Simulation summary

A (001)-oriented surface of AgCdCuS4Si (space group I-4, No. 82) (top layer Cu (out of AgCu), then 2 S, from the bulk band edges) was studied in r²SCAN, where its ionization potential equals 5.23 eV.